Simulation summary

At the r2SCAN+rVV10 level, CsKBeBr₄ (space group P2₁/m) shows a mean Bader charge (Cs) of 0.86 e, a mean Bader charge (K) of 0.85 e, a mean Bader charge (Be) of 1.69 e and a mean Bader charge (Br) of -0.85 e.

At the r2SCAN meta-GGA level, tetragonal perovskite BaTiO₃ shows an electrons per atom (filled shells, Ba 5p) of 5.9, a band centre from the valence band top (filled shells, Ba 5p) of -10.25 eV, an electrons per atom (filled shells, Ti 3d) of 2.0, a band centre from the valence band top (filled shells, Ti 3d) of -3.06 eV, an electrons per atom (filled shells, O 2p) of 5.1 and a band centre from the valence band top (filled shells, O 2p) of -2.18 eV.

According to r2SCAN meta-GGA, Mg4RhPd2Au (space group R-3m) has a resistivity times mean free path along worst axis of 10.3 ×10⁻¹⁶ Ω m².

According to r2SCAN meta-GGA, Sr3NiZn2 (space group Pnma) has a mean Bader basin volume (Sr) of 24.7 Å³, a mean Bader basin volume (Ni) of 27.3 Å³ and a mean Bader basin volume (Zn) of 39.0 Å³.

According to r2SCAN meta-GGA, PdPtZnIn (space group F4̄3m) has a calculated band gap of 0.00 eV.

At the r2SCAN meta-GGA level, VFeCo4Ga2 (space group R-3m) shows a field gradient Vzz (V) of 1.85 ×10²¹ V/m², a field gradient's asymmetry (V) of 0.00, a quadrupole coupling size (V) of 2.33 MHz, a highest NQR line (V) of 0.498 MHz, a field gradient Vzz (Fe) of 0.82 ×10²¹ V/m² and a field gradient's asymmetry (Fe) of 0.00.

According to r2SCAN meta-GGA, Dy₂CF₂ (space group P3̄m1) has a mean electron effective mass of 0.54 electron masses.

According to r2SCAN+rVV10, AmSn₃I₈ (space group P3m1) has a volume of 41.1 Å³ per atom.

At the HSE06 hybrid DFT level, KSnMoF₆ (space group P3) shows a calculated least direct gap of 4.14 eV.

At the r2SCAN+U level, Li₂PbNpCl₈ (space group P1̄) shows an energy above hull of 28 meV/atom and a density of 3.59 g/cm³.

At the r2SCAN+rVV10 level, WMo₂Te₂Se₂S₂ (space group P3m1) shows a colour CIELAB (L*) of 69, a colour CIELAB (a*) of -1, a colour CIELAB (b*) of -2 and a colour CIELAB (C*) of 3.

At the r2SCAN+rVV10 level, La₃YP₄ (space group Cmmm) shows a volume of 26.4 Å³ per atom.

According to r2SCAN meta-GGA, Sr₃Ag₄Ga₂ (space group C2/m) has a wavelength (dip in reflectance) of 610 nm and a reflectance (dip in reflectance) of 63 %.

At the r2SCAN meta-GGA level, Sr₂Zn₅Si (space group Cmcm) shows a net magnetic moment of 0.04 μB per atom.

According to r2SCAN+rVV10, Tl₂CeCl₆ (space group P2₁/c) has a formation energy of -1.84 eV per atom.

According to r2SCAN meta-GGA, Zr₄CuN₂ (space group Cmcm) has an interband ε2 (3 eV) of 11 and an interband ε2 (5 eV) of 8.1.